Computed values

At the r²SCAN+rVV10//PBE0-D3(BJ) level, the gas-phase reaction cyclo[C(CO)CHCHCHCH] → cyclo[CCHCHCHCH] + CO (remark: not checked against measurements) shows a molar reaction enthalpy at 298 K of 336.3 kJ/mol.
According to binary-encounter-Bethe (BEB) theory on Hartree-Fock orbitals with an ωB97M-V threshold, gaseous TaCl5(NH3) (name: amminepentachlorotantalum) (remark: not checked against measurements; its ionization threshold is unsure; Hartree-Fock's electronic state may differ from DFT's) has a total electron impact ionisation cross-section at 12 eV of 0.160 Å², a total electron impact ionisation cross-section at 15 eV of 2.11 Å², a total electron impact ionisation cross-section at 20 eV of 7.30 Å², a total electron impact ionisation cross-section at 30 eV of 14.4 Å², a total electron impact ionisation cross-section at 50 eV of 20.2 Å² and a total electron impact ionisation cross-section at 70 eV of 21.4 Å².
According to PBEsol + Boltzmann transport with a constant relaxation time, InP3 [R-3m] (r2SCAN structure) (remark: the same calculation in r2SCAN missed its lab check on Hall coefficients for a constant mean free path; the mean Hall coefficient's sign depends on the scattering that is assumed) has an ordinary RH (B ∥ a, B → 0, 295 K) of -39.7 ×10⁻¹⁰ m³/C, a RH (ordinary, B → 0, B ∥ c, T = 295 K, negative if electron-like) of -29.8 ×10⁻¹⁰ m³/C and an orientationally averaged weak-field ordinary Hall coefficient at 295 K of -36.4 ×10⁻¹⁰ m³/C.
At the r²SCAN-D4//ωB97X-D3(BJ) level, the gas-phase dissociative electron attachment e⁻ + SnHI → SnH⁻ + I (remark: not checked against measurements) shows a 0 K thermochemical limit for the reaction of 1.42 eV.
At the r²SCAN+rVV10//rev-vdW-DF2 level, the reaction Ir(acac)* → Ir(CH3C(O)CHC(CH2)O)* + H* on Si-terminated IrSi(011) (axes b < a < c) (acac: acetylacetonate) (remark: the same calculation in rev-vdW-DF2 missed its lab check) shows an ETS − EIS, with the adsorbed reactant as initial state of 0.72 eV.
At the one-shot HSE06 on r²SCAN+rVV10 orbitals and geometries level, a polar o-phase (Pca21) HfO2 (001) film with 8 layers of metal ions and vacuum on both sides (polarization along c, 1 F⁻ adsorbed on the positive surface and 1 O replaced by F on the negative surface per 26 Å² cell) (remark: not checked against measurements) shows an E_surf (mean of both faces, relative to the crystal and free HF and H2O at 0 K) of 1.08 J/m2, a total energy referenced to the monoclinic (P21/c) bulk crystal and isolated HF and H2O at T = 0 K of 293.5 meV per cation and a polymorph energy of the bulk from which the slab was cut, measured from the monoclinic (P21/c) bulk of 71.9 meV per cation.
According to scalar-relativistic ωB97M-V, an isolated system of one neutral calcium atom and one neutral titanium atom (lowest electronic state found, relative to the separated-atom limit) (remark: not checked against measurements) has an interaction energy at a separation of 0.5 Å of 905.0 eV, an interaction energy at a separation of 0.6 Å of 535.9 eV, an interaction energy at a separation of 0.7 Å of 318.7 eV, an interaction energy at a separation of 0.8 Å of 190.1 eV, an interaction energy at a separation of 0.9 Å of 120.4 eV and an interaction energy at a separation of 1 Å of 80.69 eV.
At the r2SCAN meta-GGA level, a Sb dopant on a Ga site (Sb_Ga) in GaInO4Zn [P2/m] (cation-ordered cell, M = 0 μB at charge +2, M = 1 μB at charge +1) (remark: one charge is never the lowest (negative U); from an extrapolated curve; such barriers missed their lab check, and real ones can be far lower) shows a classical electron capture barrier at charge +2 from the configuration coordinate diagram of 0.14 eV, an Eb (Marcus), electron capture, q = +2 of 0.18 eV, a classical h⁺ capture barrier (CCD curve crossing, q_initial = +1) of 0.05 eV and a Marcus hole-capture barrier, q = +1 of 0.14 eV.
According to PBE0-D3(BJ)//ωB97X-D3(BJ), the gas-phase ion-pair formation e⁻ + CoCl(CO)2 → Co(CO)2⁺ + Cl⁻ + e⁻ (remark: not checked against measurements) has a 0 K thermochemical limit for the reaction of 7.25 eV.
According to harmonic transition-state theory on RPBE//rev-vdW-DF2, the reaction Sc(acac)2* → Sc(acac)* + acac* on Sc/Si-terminated ScSi(010) (axes c < a < b) (acac: acetylacetonate) (remark: the program warned about an electronic state; only an estimate, as no saddle converged) has a log10 of the forward rate coefficient in s⁻¹ at 200 °C of -7.0, a log10 of the forward rate coefficient in s⁻¹ at 300 °C of -3.5, a log10 of the forward rate coefficient in s⁻¹ at 400 °C of -1.0 and a log₁₀(k_−1/s⁻¹), reverse step, per site with θ = 1 for each reacting adsorbate, T = 300 °C of 10.6.
At the a mean-field microkinetic model on optB88-vdW//rev-vdW-DF2 (worse than guessing on published processes) level, thermal atomic layer deposition of Rh on Rh(111) from RhH(CO)4 and N2H4, with RhH(CO)4 dosed first (doses: 10 Pa for 2 s then 100 Pa for 10 s, with 5 s purges) (remark: this model missed its lab check; the model has no sink for the precursor's carbon, so any that stays limits growth; no sign that the precursor is stable) shows a maximum ALD window temperature in a 50–400 °C scan of 50 °C.
According to PBE0-D3(BJ)/SMD//B3LYP-D4 with 12 explicit outer waters, the aqueous equilibrium [Zn(H2O)6]²⁺ + C4H4NO2⁻ ⇌ [Zn(C4H4NO2)(H2O)5]⁺ + H2O (ligand, in any protonation state: succinimidate) (remark: the same calculation in ωB97M-V/SMD missed its lab check; the method's mean absolute error on like measurements is 2.2 log units; a structure keeps a stray imaginary mode) has a log K for binding at 25 °C of 5.6.
According to CCSD(T)//ωB97X-D3(BJ), the protonolysis reaction ZrCl4(g) + H2O2(g) → Zr(OOH)Cl3(g) + HCl(g) (remark: the same calculation in ωB97M-V missed its lab check on transition metals' reaction enthalpies) has a ΔH of reaction at 298 K of -7.0 kJ/mol.
At the harmonic transition-state theory on RPBE//rev-vdW-DF2 level, the reaction TaH3(cyclo[CCHCHCHCH])(Cp)* → TaH3(Cp)* + cyclo[CCHCHCHCH]* on Si-terminated TaSi2(10-12) (remark: the surface itself rearranges; the barrier may be too low, as DFT didn't follow the whole path) shows a log₁₀(k_−1/s⁻¹), reverse step, per site with θ = 1 for each reacting adsorbate, T = 300 °C of 0.7.
At the r2SCAN meta-GGA level, Ga-doped tetragonal (P42/nmc) Hf0.5Zr0.5O2 with Ga on 12.5% of cation sites and compensating vacancies on 3.12% of O sites (coherent with the (001) plane of the polar phase at -2% biaxial strain, in its own most stable orientation, one SQS supercell (Hf14Zr14Ga4O62)) (remark: not checked against measurements; the tetragonal cell is distorted, and is tetragonal only on average) shows an orientationally averaged ε∞ of 4.77.
According to r²SCAN+rVV10, wz-GaN:Mg,Ti with 16.7% Mg and 16.7% Ti as percentages of all cation sites (film orientation (0001), -2% biaxial strain, single quasi-random Ga32Mg8Ti8N48 supercell, mono-domain) (remark: not checked against measurements) has a stress-form piezoelectric constant (e33) of 0.74 C/m², a stress-form piezoelectric constant (e31) of -0.59 C/m², a stress-form piezoelectric constant (e15) of -0.35 C/m² and a clamped-film piezoelectric coefficient e31,f of -0.84 C/m².
At the binary-encounter-Bethe (BEB) theory on Hartree-Fock orbitals with an ωB97M-V threshold level, gaseous iPrCp (name: isopropylcyclopentadienyl radical) (remark: not checked against measurements; its ionization threshold is unsure) shows a total electron impact ionisation cross-section at 50 eV of 17.3 Å², a total electron impact ionisation cross-section at 70 eV of 18.4 Å², a total electron impact ionisation cross-section at 100 eV of 17.9 Å², a total electron impact ionisation cross-section at 200 eV of 14.2 Å², a total electron impact ionisation cross-section at 500 eV of 8.30 Å² and a total electron impact ionisation cross-section at 1000 eV of 5.03 Å².
According to r²SCAN+rVV10, a shorted capacitor of wurtzite AlN (0001) between CoSi2(110) electrodes (8 cation planes thick, fluorite-type CoSi2 strained to fit the film, abrupt single-domain model) (remark: not checked against measurements) has a through-thickness electric field in the film (positive along P, negative against it) of 6.6 MV/cm.
At the r2SCAN meta-GGA level, interstitial C in Ni3Al [Pm-3m] (most stable site, C next to 6 Ni, C taken from CH4 with release of H2) (remark: not checked against measurements; run without spin, though r2SCAN would give the crystal moments) shows a solution energy without ZPE correction of 0.96 eV and an E_sol (with ZPE) of 0.43 eV.
At the r²SCAN on HSE06 geometries level, a Sn–C defect pair (Sn_Si–C_i) in Si (+1 charge state, S = 1/2, symmetry close to Cs) (remark: sensitive to the k-mesh) shows a total net spin on carbon atoms of 0.52 electrons, a total net spin on silicon atoms of 0.48 electrons and a total net spin on tin atoms of 0.00 electrons.
According to HSE06 hybrid DFT, a B–F defect pair (B_C–F_i) in 4H-CSi (4H polytype, charge +1, spin 1/2, on the quasi-cubic site of C, about Cs symmetry, nucleus: F with 1 B at 1.43 Å and 1 Si at 1.68 Å, part of the defect, 1.43 Å from the atom with the most spin) (remark: in a test radical the isotropic part was over 25% off the all-electron value) has a ¹⁹F isotropic hfc constant of 182 MHz and an axial component b of the fluorine-19 hyperfine interaction (A∥ = a_iso + 2b) of 75.9 MHz.
At the r²SCAN with half a core hole level, an O atom (of a hydroxyl; neighbours Zn at 2.11 Å (which has 4 O), In at 2.28 Å (5 O), In at 2.48 Å (5 O); H at 0.982 Å; 0.98 Å from the defect) at interstitial H (charge +1; as a hydroxyl; nearest metals In at 2.5 Å, Zn at 2.7 Å, In at 2.8 Å, Ga at 2.9 Å and In at 3.1 Å) in amorphous In-Ga-Zn oxide (In:Ga:Zn = 2:1:2) (1 eV broadening, energy scale calibrated to ZnO's measured peak) (remark: such values missed their lab check; a learned potential made the glass) shows an oxygen K-edge XAS onset (0.25 Mb cross-section threshold) of 532.52 eV, a center of mass of the O K-edge XAS spectrum between 528 and 548 eV of 539.72 eV, an oxygen K-edge absorption peak energy (1st of 5 peaks) of 533.9 eV, a position of the 2nd of 5 oxygen K-edge absorption peaks of 537.6 eV, an O K-edge XANES peak position (peak 3 of 5) of 540.4 eV and a position of the 4th of 5 absorption peaks at the O K edge of 544.1 eV.
At the r²SCAN+rVV10 level, a polar o-phase (Pca21) Hf0.5Zr0.5O2 (111) film with 5 layers of metal ions and vacuum on both sides (Ps along c, interleaved Hf and Zr atomic layers, each surface carrying 4 H2O and the positive one donating 1 H⁺ to the negative one, counts per 45 Å² cell) (remark: not checked against measurements; some molecules are loosely bound and turn easily; sensitive to the arrangement of H; the k-mesh can miss a band edge) shows an Eea relative to the bulk conduction-band edge (positively polarised face) of 1.38 eV and a χ (bulk CBM, P⁻ surface) of 0.70 eV.
At the HSE06 ΔSCF on r²SCAN+rVV10 geometries level, a Hf atom (in Cl3Hf; bonded to 3 Cl, and to 3 O of the surface) of the adsorbed product of the step O-H* + HfCl4 → O-HfCl3* + HCl on hydroxylated β-Ga2O3(010) surface with 5.8 terminal and 5.8 bridging OH groups per nm² (at a coverage of 0.73/nm²) (remark: not checked against measurements; the product may have lower forms; less sure for a transition metal in a compound) shows a ΔBE(Hf 4f7/2) vs. gas-phase HfCl4 (reference Hf bonded to 4 Cl) of -1.83 eV.
At the HSE06 hybrid DFT level, interstitial Ti in alpha-quartz GeO2 [P3121] shows a shortest Ti–O bond length, q = +4 of 1.69 Å, a shortest Ti–O bond length, q = +3 of 1.76 Å, a shortest Ti–O bond length, q = +2 of 1.72 Å, a shortest Ti–O bond length, q = +1 of 1.76 Å and a shortest Ti–O bond length, q = 0 of 1.75 Å.
At the transition-state theory on optB88-vdW//r²SCAN+rVV10 level, MoCl5 adsorbed on amorphous TiO2 film surface with an areal OH density of 4.1/nm² (1.46 nm² supercell, gas pressure 10 Pa) (remark: not checked against measurements; includes a surface proton's move; one patch of a glass that a learned potential made) shows a log10 of the equilibrium fractional coverage by the intact molecule at 250 °C, ignoring reactions of -1.9.
At the r²SCAN ΔSCF on r²SCAN+rVV10 geometries level, an I atom (bonded to Hf) of intact adsorbed HfI4 on clean (0001)-oriented α-Al2O3 surface (at a coverage of 0.73/nm²) (remark: its lab check passed, but had no case like this; at best metastable, as a reacted form is lower) shows an I 3d5/2 BE (vs. E_vac of the adsorbate-free surface, one-point calibration to experiment) of 623.85 eV.
At the DD-PBE0 level, O at an interstitial site in amorphous In-Ga-Zn oxide (In:Ga:Zn = 1:4:1 at. ratio) (site that forms a peroxide in charge state 0, with one O bonded to Ga at 1.96 Å and In at 2.28 Å and the other to Ga at 1.97 and 2.11 Å) (remark: a learned potential made the glass; not checked against measurements, and a related check on crystals missed; one site in one model) shows a transition level (0/2−) below Ec of 1.51 eV and a transition level (0/2−) above Ev of 2.51 eV.
According to PBEsol on HSE06 geometries, interstitial H (charge -1; 2.5 Å into the Si from the interface; nearest its centre are H at 0.0 Å, Si at 1.6 Å and O at 2.3 Å) in a stack of (001)Si/SiO2 structure (model no. 2) (remark: atoms' shifts narrowly missed their lab check; one small model of the interface) has an initial-state Si 2p core-level shift (CLS) in binding energy due to the defect for a single atom at 2.8 Å from its centre (higher in value of 2 inequivalent sites there) of -0.47 eV, an initial-state Si 2p core-level shift (CLS) in binding energy due to the defect for a single atom at 3.0 Å from its centre (lower in value of 2 inequivalent sites there) of -0.40 eV, an initial-state Si 2p core-level shift (CLS) in binding energy due to the defect for a single atom at 3.0 Å from its centre (higher in value of 2 inequivalent sites there) of -0.22 eV, an initial-state Si 2p core-level shift (CLS) in binding energy due to the defect for a single atom at 3.3 Å from its centre (lower in value of 2 inequivalent sites there) of -0.38 eV, an initial-state Si 2p core-level shift (CLS) in binding energy due to the defect for a single atom at 3.3 Å from its centre (higher in value of 2 inequivalent sites there) of -0.24 eV and an initial-state contribution to the defect-induced O 1s binding-energy shift of an atom 3.9 Å from the defect's center of -0.29 eV.
According to RPBE ΔSCF on r²SCAN+rVV10 geometries, an O atom (in ClMoO2; bonded to Mo) of the adsorbed product of the step MoO2Cl2 → MoO2Cl* + Cl* on bare Pd(111) (coverage 0.95 per nm²) (remark: not checked against measurements; the product may have lower forms) has a chemical shift of the oxygen 1s binding energy relative to oxygen bonded to molybdenum in MoO2Cl2 vapour, corrected by adding the work function of the adsorbate-free surface of -3.62 eV.
According to harmonic transition-state theory on r²SCAN+rVV10//rev-vdW-DF2, the loss of one F atom from adsorbed Al(CH3)2ClF to the Al/Ir-terminated IrAl(110) surface, leaving Al(CH3)2Cl* and F* (remark: the same calculation in rev-vdW-DF2 missed its lab check on barriers) has a log10 of the forward rate coefficient in s⁻¹ at 200 °C of 2.0, a log10 of the forward rate coefficient in s⁻¹ at 300 °C of 4.0, a log10 of the forward rate coefficient in s⁻¹ at 400 °C of 5.4 and a log₁₀(k_−1/s⁻¹), reverse step, per site with θ = 1 for each reacting adsorbate, T = 300 °C of 8.0.
At the rev-vdW-DF2 level, solid Ti(O2CtBu)3(OtBu) (molecular solid, SG P21, 2 f.u./primitive cell) shows a volumetric mass density of 1.213 g/cc and a lattice parameter (unique axis) of 9.219 Å.